Calculated properties

When the reaction Mo(cht)(CO)3 → Mo(cht)(CO)2* + CO (Mo(cht)(CO)3 = tricarbonyl(cycloheptatriene)molybdenum) on a-SiO2 slab with 4.1 surface OH per nm² (1.45 nm² surface unit cell) is calculated with ωB97M-V//r2SCAN+rVV10 (remark: r2SCAN+rVV10 missed its lab check on barriers; one patch of a glass that a learned potential made; the slab has a lower form), the activation barrier relative to the adsorbed state is 1.51 eV and the ETS relative to the separated reactants is 0.35 eV.